Ta2Na2SeS3 [P3m1] was studied in DFT (PBEsol), where its formation energy equals -1.19 eV/atom. Within hybrid DFT (HSE06), Hg substituting for Ag in La2Ag2O5 [C2/m] (1 in 8) (remark: doubtful: it includes the strain energy of another functional's geometry) is found to have a substitution energy of -0.42 eV. Within optPBE-vdW, Pd2ZrBaSb2 [P-3m1] is found to have a density of states within about 0.2 eV of the Fermi level of 0.496 states/eV per atom. AgBO2(001) [C2/c] (3.8 Å slab) was studied in r2SCAN+rVV10, where its electron affinity equals 3.33 eV.